First-principles data

3C-silicon carbide, carbon vacancy, 3C polytype, charge state +1, S = 1/2, approximately Cs symmetry by PBEsol on HSE06 geometries (remark: not a gapped ground state in this method) => net spin on all the C atoms 0.28 electrons, net spin on all the Si atoms 0.72 electrons